Simulation summary

PBEsol on rescaled r2SCAN geometries run on Cu (Fm-3m), F-P pair (F on Cu's site and P on Cu's site), 108-site supercell, 3.22 Å apart, on lattice sites 3.57 Å apart, sharing 4 host neighbours (remark: the same calculation in r2SCAN missed its lab check on indium's pairs in Cu and Ag) finished: binding energy (positive for attraction) = 0.166 eV